DFT results

DFT-LDA predicts that the palladium nickel silicide PdNiSi2 (Pmn2_1) (+3% strain along [001], no Poisson relaxation) has a DOS near EF (about ±0.2 eV) of 0.273 states/eV per atom, an energy relative to the unstrained structure of 9.345 meV/atom and a uniaxial stress σ (positive in tension) of 7.391 GPa.
WC gives Y4Pd4GaBi intermetallic (P4/m) (remark: doubtful) a DOS near EF (about ±0.2 eV) of 0.578 states/eV per atom.
DFT (PBE) predicts that FePtNi4 intermetallic (P3m1) (biaxially strained by +1% in the (0001) plane) has a DOS near EF (about ±0.2 eV) of 1.425 states/eV per atom, a spin polarisation in the vicinity of the Fermi level of -74.96 % and a maximum site-projected spin moment of 2.612 Bohr magnetons.
DFT-LDA predicts that TiMoCo4 intermetallic (F-43m) (+1.5% [111] uniaxial strain) has a DOS near EF (about ±0.2 eV) of 1.756 states/eV per atom.
DFT (PBEsol) predicts that LiCu3 intermetallic (I4/mmm) has a DOS near EF (about ±0.2 eV) of 0.299 states/eV per atom and a mean Fermi speed of 8.904 10⁵ m/s.
vdW-DF-cx predicts that LaAuCdCu intermetallic (F-43m) (under 8 GPa) has a DOS near EF (about ±0.2 eV) of 0.825 states/eV per atom and a mean Fermi speed of 4.744 10⁵ m/s.
r2SCAN+D3(BJ) gives AuBi3 intermetallic (P4/mmm) (under 4 GPa) a DOS near EF (about ±0.2 eV) of 0.419 states/eV per atom and a mean Fermi speed of 11.82 10⁵ m/s.
DFT-LDA predicts that TaWMo intermetallic (Amm2) has a DOS near EF (about ±0.2 eV) of 0.475 states/eV per atom.
DFT-LDA gives Cu2SeTe (P-6m2) a DOS near EF (about ±0.2 eV) of 0.542 states/eV per atom and a mean Fermi speed of 6.851 10⁵ m/s.
DFT (PBEsol) predicts that the thorium cobalt germanide ThCo2Ge2 (P4/nmm) ((100)-layered antiferromagnetic order) has a DOS near EF (about ±0.2 eV) of 0.915 states/eV per atom and an energy relative to the ferromagnetically initialized state of 1.28 meV per Co atom.
WC gives the cadmium lead sulfide CdPbS2 (P4/mmm) a DOS near EF (about ±0.2 eV) of 0.133 states/eV per atom.
DFT-LDA predicts that the molybdenum vanadium nitride MoV4N5 (R-3m) (under 8 GPa) has a DOS near EF (about ±0.2 eV) of 0.766 states/eV per atom.
WC gives Li4NiHg2Sn intermetallic (R3m) (+1.6% strain along [0001], no Poisson relaxation) a DOS near EF (about ±0.2 eV) of 0.344 states/eV per atom.
PW91 gives Sc3In2Ga3 (P-6m2) a DOS near EF (about ±0.2 eV) of 0.868 states/eV per atom.
DFT-LDA predicts that the cadmium tin sulfide CdSnS2 (P4mm) (remark: doubtful) has a DOS near EF (about ±0.2 eV) of 0.152 states/eV per atom and a mean Fermi speed of 3.852 10⁵ m/s.
DFT (PBEsol) gives the mercury lead oxide HgPbO3 (R32) (remark: doubtful) a DOS near EF (about ±0.2 eV) of 0.123 states/eV per atom.
WC predicts that AlInMnNi intermetallic (P4/mmm) (biaxially strained by +2% in the (001) plane) has a DOS near EF (about ±0.2 eV) of 0.585 states/eV per atom, a spin polarisation in the vicinity of the Fermi level of -1.26 % and a maximum site-projected spin moment of 2.857 Bohr magnetons.
PBE+SOC predicts that L12 Zn3Mn (remark: not the ground state) has a DOS near EF (about ±0.2 eV) of 0.541 states/eV per atom, a mean Fermi speed of 4.391 10⁵ m/s and a maximum site-projected spin moment of 2.879 Bohr magnetons. Experiment gives Zn3Mn (α) an ordered moment of 2.5 μB (for Mn, neutron diffraction).
DFT (r2SCAN) gives Fe4Co3Ni intermetallic (Cmmm) a DOS near EF (about ±0.2 eV) of 0.808 states/eV per atom, a spin polarisation in the vicinity of the Fermi level of -68.53 % and a maximum site-projected spin moment of 2.996 Bohr magnetons.
RPBE gives the tantalum molybdenum nitride TaMoN2 (P-6m2) a DOS near EF (about ±0.2 eV) of 0.407 states/eV per atom.
DFT (PBEsol) predicts that rocksalt LaS (biaxially strained by +1% in the (001) plane) has a DOS near EF (about ±0.2 eV) of 0.600 states/eV per atom and a mean Fermi speed of 6.652 10⁵ m/s.
DFT (PBE) predicts that Ni6Ge2P (P-62m) (under 6 GPa) has a DOS near EF (about ±0.2 eV) of 0.216 states/eV per atom.
PW91 gives FePd6Ag intermetallic (P4/mmm) a DOS near EF (about ±0.2 eV) of 1.023 states/eV per atom, a spin polarisation in the vicinity of the Fermi level of -28.28 % and a maximum site-projected spin moment of 3.342 Bohr magnetons.
DFT (PBE) gives Ni2Pt2SiGe3 (Pm) (biaxially strained by -1% in the (001) plane) a DOS near EF (about ±0.2 eV) of 0.360 states/eV per atom.